First-principles data

Within DFT-PBE, a (1 1 0) slab of Mg2SO (P4/mmm, No. 123) (4.9 Å thin film) is found to have a conduction band minimum below the vacuum level of 2.71 eV.